DFT results

1. GaCo3Fe8 in P4/mmm: r²SCAN largest atomic moment 2.97 μB, magnetisation 2.26 T, size of the spin polarisation at Fermi level 16 %, lead of parallel spins over the best other order 69 meV per magnetic atom
2. Fe13Si3 in Pm-3m: r²SCAN largest atomic moment 2.85 μB, magnetisation 2.01 T, size of the spin polarisation at Fermi level 48 %, lead of parallel spins over the best other order 94 meV per magnetic atom
3. CuCo3O7 in P-1: r²SCAN largest atomic moment 0.87 μB, magnetisation 0.48 T, size of the spin polarisation at Fermi level 99 %, lead of parallel spins over the best other order 5 meV per magnetic atom
4. MgK2Sb in Cmcm: r²SCAN (remark: the magnetic order is undecided) largest atomic moment 0.11 μB, magnetisation 0.07 T, size of the spin polarisation at Fermi level 87 %
5. Gd2CuTiO6 in P21/c: r2SCAN+U largest atomic moment 6.84 μB, magnetisation 0.00 T, lead of parallel spins over the best other order -38 meV per magnetic atom
6. ordered NiTa0.25Nb0.75SbO6 in P2: r2SCAN+U largest atomic moment 1.71 μB
7. Ni2CrMoO8 in Amm2: r²SCAN largest atomic moment 1.60 μB, magnetisation 0.00 T, lead of parallel spins over the best other order -13 meV per magnetic atom
8. WZrO4 in C2/m: r2SCAN+U largest atomic moment 0.96 μB, magnetisation 0.00 T, lead of parallel spins over the best other order -5.6 meV per magnetic atom